DFT results

We ran PBEsol on neutral antisite Al on the Pt sublattice ($\mathrm{Al_{Pt}}$) in CaF2-type PtAl$_{2}$ (supercell of 48 atoms, under aluminum-rich conditions) and found that its E$_{f}$ is 0.12 eV.
We ran PBEsol on a neutral Se interstitial in MgZn2S2Se [P3m1] (24-atom cell, from the pure elements) and found that its E$_{f}$ is 2.14 eV.